Calculated properties

At the rev-vdW-DF2 level, the reaction Mo((CH3)3CN)2(N(CH3)2)2* → Mo(CH3C(CH2)(CH3)N)((CH3)3CN)(N(CH3)2)2* + H* on Si-terminated Mo5Si3(110) (remark: this method puts whole depositions too far uphill) shows a reaction energy for separately adsorbed reactants and products of -0.40 eV.
According to r2SCAN+rVV10, a (100)-oriented anatase TiO2/GeO2 superlattice (2 and 1 cation planes in turn, stress-free, space group Imma) (remark: not checked against measurements) has a mean Ti–X distance (X = bonded atom) of 1.937 Å, a shortest nearest-neighbour bond length at Ti sites of 1.882 Å, an effective coordination number (ECoN) of Ti of 5.9, a largest deviation of Ti from its ideal lattice site of 0.02 Å, a mean Ge–X distance (X = bonded atom) of 1.900 Å and a shortest nearest-neighbour bond length at Ge sites of 1.859 Å.
According to HSE06, an O vacancy near the interface of Si2N2O on Si(001) (1.8 Å into the amorphous Si2N2O from interface 2, at a site bonded to 2 Si, Fermi level at the VBM of Si, against O2 molecules) (remark: one site in one model; the defect moves or rebonds away from this site; its rebonding leaves an atom further out short of a bond; not checked against measurements) has a formation energy (q = +1) of 4.19 eV.
According to r2SCAN+rVV10//rev-vdW-DF2, Co(acac)2 adsorbed on Si-terminated CoSi2(111) precovered with 2.7 acac per nm² (1.49 nm² cell, acac: acetylacetonate) (remark: the same calculation in rev-vdW-DF2 missed its lab check on clean surfaces; an adsorbed state may be short-lived; the search may have missed a lower arrangement of the layer; may be bound too weakly, as this method favours another spin) has a chemisorption or physisorption energy (negative if bound) of -0.68 eV.
According to r2SCAN molecular dynamics, the recoil ejection of SiH3 from the surface of Si(111), with one H on each top Si atom, then modified (added HCl: 3.5 per nm²) (kick along the outward normal to the group SiH3 as a whole, which has 1 Si-Si bond to the surface and whose Si lies 0.89 Å below the highest atom, 1.15 nm² cell at 0 K, one trajectory after a recoil of 3.985 eV) has a net spin moment inside the atomic spheres of the SiH3 at 10.48 fs of 0.00 μ_B, a net spin moment inside the atomic spheres of the SiH3 at 23.16 fs of 0.00 μ_B, a net spin moment inside the atomic spheres of the SiH3 at 38.56 fs of 0.00 μ_B, a net spin moment inside the atomic spheres of the SiH3 at 60.56 fs of 0.22 μ_B and a net spin moment inside the atomic spheres of the SiH3 at 91.36 fs of 0.28 μ_B.
At the r2SCAN+rVV10 level, a bilayer of GaSe-type Ga2SSe (Se-Ga-Ga-S from the bottom) on SnS2 in AbC BccB stacking (registry given bottom first, anions in caps, strained to a shared lattice constant a) (remark: not checked against measurements) shows a valence band edge vs. the vacuum level above the top surface (at 0.24 of the way along Γ→K) of -6.303 eV, a fraction of the VBM state localized on layer 1 from the bottom of 7 %, a fraction of the VBM state localized on layer 2 from the bottom of 93 %, a M-point conduction-band minimum (CBM) measured from the upper-surface vacuum level of -5.362 eV, a CBM weight on layer 1 from the bottom of 98 % and a CBM weight on layer 2 from the bottom of 2 %.
At the r2SCAN+rVV10 level, a (001)-oriented ferroelectric PbZr0.5Ti0.5O3 film (P4mm) sandwiched between short-circuited TiC(001) electrodes (16 cation planes thick, ending in (Zr,Ti)O2 below and PbO above, ordered alloy, rock-salt TiC strained to fit the film, abrupt single-domain model, polarized away from the top interface, planes counted from the interface that the polarization points away from) (remark: not checked against measurements; the electrode is strained by up to 7.7%) shows an average cation Bader charge in cation layer 1 of 1.33 e, an average cation Bader charge in cation layer 2 of 2.47 e, an average cation Bader charge in cation layer 3 of 1.40 e, an average cation Bader charge in cation layer 4 of 2.47 e, an average cation Bader charge in cation layer 5 of 1.40 e and an average cation Bader charge in cation layer 6 of 2.47 e.
At the DD-PBE0 on HSE06 geometries level, zinc at the aluminum position paired with hafnium at the aluminum position in AlN (charge +1, spin 1/2, about Cs symmetry, nucleus: Al with 4 N at 1.87 to 1.90 Å, 1.9 Å from the atom with the most spin) (remark: the isotropic part lacks core polarization) shows a ²⁷Al isotropic hyperfine coupling constant of -24.5 MHz and a ²⁷Al anisotropic hyperfine constant b (A∥ = a + 2b) of 1.09 MHz.
According to LDA, (Ca, Hf) co-substituted perovskite SrTiO3 (4 Ca on Sr sites and 4 Hf on Ti sites per 8 formula units) (single SQS, zero stress, space group P1) (remark: not checked against measurements) has a calculated band gap of 2.6 eV.
According to r2SCAN+rVV10 on rescaled rev-vdW-DF2 geometries, outward diffusion of F at the Si-terminated PtSi(011) surface (axes b < a < c, the most weakly bound atom of an adsorbed layer of 5.1 F atoms/nm² (4 per cell), with the others left on the surface, from its most stable site up to 2.37 Å deep to that on the surface) (remark: not checked against measurements; the saddle leads to a state with a displaced host atom) has an energy barrier for the entire pathway, neglecting zero-point vibrational energy of 1.77 eV.
According to harmonic transition-state theory on optB88-vdW//rev-vdW-DF2, MoO2Cl2* → MoOCl2* + O* on the Si-terminated tetragonal MoSi2(112) surface with 4.0 N(CH3)2/nm² preadsorbed (simulation cell of 1.24 nm² in the surface plane) (remark: the same calculation in rev-vdW-DF2 missed its lab check on clean surfaces' barriers; the surface itself rearranges; it may split as it lands; may be too fast, as any rise to the separated fragments isn't counted) has a log10 of the rate constant of the forward reaction in s⁻¹ at 200 °C of 10.1, a log10 of the rate constant of the forward reaction in s⁻¹ at 300 °C of 10.6 and a log10 of the rate constant of the forward reaction in s⁻¹ at 400 °C of 11.0.
At the ωB97M-V//ωB97X-D3(BJ) level, the gas-phase proton-transfer reaction CrO2Cl2 + H2O2 → CrO2(OOH)Cl + HCl (remark: this method missed its lab check on activation energies) shows an enthalpy of the singlet transition state relative to the separated reactants at 298 K of 70.5 kJ mol⁻¹.
According to r2SCAN, interstitial O near the interface of amorphous SiO2 on amorphous InGaZnO4 (model 2) (0.4 Å into the amorphous SiO2 from interface 2, bonded to 2 O at charge +2, bonded to 1 Si + 2 Zn at charge -2, Fermi level at the VBM of amorphous InGaZnO4, against O2 molecules) (remark: one site in one model; the defect moves or rebonds away from this site; not converged with the cell's size; not checked against measurements) has a formation energy (q = -2) of 2.79 eV.
At the PBE0-D3(BJ) on r2SCAN+rVV10 geometries level, the reaction Al-N + NH3 → Al-NH2 + H-N of one molecule with one Al-N bond in Al3O3N (amorphous) (Al–N 2.04 Å, one bond taken as typical, target Al linked to 4 O and 1 N, outgoing N linked to 4 Al at 108°/117°/124° to the bond) (remark: the same calculation in r2SCAN+rVV10 missed its lab check on reaction energies; a learned potential made the glass; other bonds change too; the search is unsure in glasses with a metal; the molecule splits at another bond first) shows a reaction energy relative to the gas-phase molecule and the pristine glass (negative = exothermic) of 1.60 eV.
At the HSE06 on r2SCAN geometries level, GaAlAs2 (space group P-4m2) in which Be replaces 6.25% of the Ga atoms (6.8×10²⁰ cm⁻³) (ordered alloy, neutral dopants in a periodic supercell, undoped r2SCAN lattice parameters, without SOC) (remark: not checked against measurements) shows an rms hole–impurity matrix element times supercell volume at momentum transfer 0.55 Å⁻¹, 0.21 eV from the band edge of 17 eV Å³.
At the binary-encounter-Bethe (BEB) theory on G0W0 levels//ωB97X-D3(BJ) level, gaseous PdF(acac) (name: (acetylacetonato)fluoropalladium) (remark: not checked against measurements) shows a Maxwell-averaged electron ionisation rate coefficient ⟨σv⟩ at Te = 2 eV of 4.8e-16 m³/s, a Maxwell-averaged electron ionisation rate coefficient ⟨σv⟩ at Te = 3 eV of 3.9e-15 m³/s, a Maxwell-averaged electron ionisation rate coefficient ⟨σv⟩ at Te = 5 eV of 2.6e-14 m³/s and a Maxwell-averaged electron ionisation rate coefficient ⟨σv⟩ at Te = 10 eV of 1.4e-13 m³/s.
At the PBEsol on rescaled r2SCAN geometries level, fluorine trapped by the vanadium vacancy in VC in Fm-3m (F in a V vacancy surrounded by 5 V and 10 C, C host atoms displaced from ideal sites, vacancy creation included, F supplied by HF decomposition to H2, removed V to pure V) (remark: not checked against measurements; run without spin, though r2SCAN would give the crystal moments) shows a heat of solution without zero-point correction of 3.89 eV and an E_sol incl. r2SCAN ZPE of 3.83 eV.
At the ωB97M-V/SMD//B3LYP-D4 level, the second transition state in the aqueous cleavage of the Si-Si bond of SiH(OH)-Si on an edge of a ten-atom cage cut from silicon and capped with H, as on a (100) face (a cluster model of silicon) by F⁻ with NH4⁺ (3 further explicit waters, etchant at 1 mol/L, its parts already together, associative path; at this point: Si-Si breaks) shows a Si-Si Wiberg bond order (bond to the leaving group) of 0.10, an IAO partial charge of the central Si of 1.28 e and a q_IAO(leaving Si) of -0.42 e.
According to HSE06 ΔSCF on r2SCAN geometries, a Ga atom (neighbours O at 1.85, 1.87, 1.91, 1.97 and 2.10 Å; nearest metal Zn at 2.71 Å; 2.73 Å from the defect) at interstitial H (charge +1; as a hydroxyl; nearest metals Zn at 2.4 Å, Ga at 2.7 Å, Zn at 2.8 Å, Ga at 2.8 Å and Zn at 2.9 Å) in amorphous InGaZnO4 of low density (5.53 g/cm³) (remark: not checked against measurements; a learned potential made the glass; without the cell's charged background, about 0.2 eV higher per unit of positive charge) has a Ga 2p core-level shift (CLS) from the mean Ga binding energy in the pristine film of 0.12 eV.
According to r2SCAN, HfO2:(Al,Mo) in the polar Pca2₁ phase, on 6.25% and 3.12% of cation sites respectively (zero stress, single Hf29Al2MoO64 SQS, single domain, axis 1 ∥ long axis, axis 3 ∥ P (fluorite reference)) (remark: not checked against measurements) has an e33 of -2.42 C/m2, an e31 of -4.05 C/m2, an e32 of -2.46 C/m2, an e15 of -0.75 C/m2 and an e24 of 0.45 C/m2.
According to r2SCAN+rVV10 on rescaled r2SCAN geometries, the V_Hf–C complex in HfN in Fm-3m (C coordinated to 1 N, host N in off-lattice positions) (remark: not checked against measurements) has an Eb of interstitial C to the vacancy (no ZPE, Eb > 0 for attraction) of 0.78 eV and a vacancy trap binding energy for the carbon interstitial (attraction positive, r2SCAN ZPVE included) of 0.75 eV.
At the LAK on r2SCAN geometries level, InGaZnO4 (R3m) with Sb on 25% of the Ga sites (3.1×10²¹ cm⁻³) (crystal with Ga and Zn in separate layers, periodic array of neutral dopants, at the undoped r2SCAN lattice, site symmetry m, no spin-orbit coupling) (remark: not checked against measurements) shows a ΔEV on doping (host-core aligned) of -0.032 eV, a retained spectral weight at the valence band maximum (VBM) of 77 %, a Sb contribution to the valence band maximum of 2.4 %, a doping-induced conduction band edge shift (aligned at the host cores) of 0.908 eV, a retained spectral weight at the conduction band minimum (CBM) of 65 % and a Sb character of the CBM of 9.3 %.
At the HSE06 level, yttrium at the hafnium position paired with magnesium at the hafnium position in ferroelectric orthorhombic HfO2 (minimum-energy configuration at every charge state) (remark: the pair may not be bound; not checked against measurements) shows a P_min (q = -3, EF at VBM), lowest principal value of the elastic dipole tensor Pij (P > 0 for expansion) of 8.1 eV, an intermediate principal value of the elastic dipole tensor (positive = expansive) for charge state -3, Fermi level at the VBM of 17.3 eV and a highest principal component of the elastic dipole tensor, P_max (charge state -3, Fermi level at the valence band maximum, positive for expansion of the host) of 19.8 eV.
At the DD-RSH-CAM level, gold at an interstitial site in Y3Al5O12 garnet (remark: a lower state may be missing; the carriers may be the host's own; a charge may not be stable; a further charge may be stable; this method missed its lab check) shows a maximum stable charge state of 5 e.
At the TASK level, a silicon vacancy (V_Si) in the vicinity of the Si(001)-HfO2 interface (0.3 Å into the Si from interface 2, the lower (001) face of Si against HfO2, at a site bonded to 2 O + 2 Si) (remark: one site in one model; includes a wider rearrangement of the stack; the same calculation in HSE06 missed its lab check) shows a thermodynamic transition level ε(+2/0) relative to the Si valence band maximum of 0.10 eV.
According to PBEsol, the band of the O-H stretch of hydrogen-bonded OH bonded to Hf and Si (one mode per cell) at the reacting site before the step O-HfCl3* + glycol → O-HfCl2(OCH2CH2OH)* + HCl (earlier: HfCl4 binds at O-H and loses Cl as HCl) on hydroxylated (101) face of α-cristobalite SiO2 with 4.9 OH nm⁻² present as single silanols (lateral cell size 1.6 nm²) (remark: such values missed their lab check in r2SCAN+rVV10) has a harmonic frequency ω of 3267 cm⁻¹.
At the DD-PBE0 level, missing oxygen atom in amorphous In-Sc oxide with an In-to-Sc atomic ratio of 5:1 (averaged over sites, Fermi level at EC, chemical potential from ½O2) (remark: a learned potential made the glass; not checked against measurements) shows a defect formation energy, q = +2 of 3.30 eV.
According to r2SCAN on HSE06 geometries, nickel at an interstitial site in sapphire (Al2O3) (charge +3, spin 1/2, about Ci symmetry, nucleus: Al with 6 O at 1.82 to 2.06 Å, 3.72 Å from the atom with the most spin, mean of 2 alike) has a ²⁷Al CQ of 3.09 MHz and a spin-up minus spin-down electron count in the atom's Voronoi cell of 0.003 electrons.
According to HSE06, a missing oxygen atom paired with lanthanum at the zirconium position in ordered Hf0.5Zr0.5O2 in Pc (O site, 1 Hf + 2 Zr neighbours at a mean 2.11 Å, net moment 1 μB at charge -2 and 0 μB at charge -3) (remark: one charge is never the lowest (negative U); such barriers missed their lab check, and real ones can be far lower) has a classical e⁻ capture barrier (CCD curve crossing, q_initial = -2) of 0.03 eV and a Marcus barrier height for electron trapping at the defect with charge -2 of 0.04 eV.
According to optB88-vdW//rev-vdW-DF2, the reaction Al(C2H5)2(EtCp)* → Al(C2H5)2* + (EtCp)* on Al/Ru-terminated RuAl(110) (remark: this method puts whole depositions too far uphill; an adsorbate's ring lies on the surface, and has nearly left its metal) has a reaction energy for separately adsorbed reactants and products of -0.29 eV.
At the HSE06 level, bromine at the oxygen position in ferroelectric LiTaO3 in R3c (each chemical potential set to the energy per atom of the pure element) (remark: not checked against measurements) shows a defect formation energy at mid-gap of 3.83 eV, a thermodynamically stable charge state at EF = E_VBM + Eg/2 of 1 e, an E_form at the VBM (q = +3) of -1.83 eV, an E_form at the VBM (q = +1) of 1.12 eV and an E_form at the VBM (q = 0) of 6.30 eV.
According to TASK on r2SCAN geometries, carbon-doped GaP (F-43m) with a dopant concentration of 3.9×10²⁰ atoms/cm³ (1.56% of the phosphorus replaced) (periodic neutral impurities, r2SCAN lattice of the undoped host, spin-orbit coupling neglected) (remark: the same calculation in HSE06 missed its lab check) has a calculated bandgap shift of the undoped host with the same number of holes and a uniform compensating background of 0.012 eV, an optical effective mass for the same hole doping modelled by a uniform neutralising background instead of dopants of 0.424 m0 and a ħω_p (unscreened, undoped host with jellium background, equal hole density) of 1.12 eV.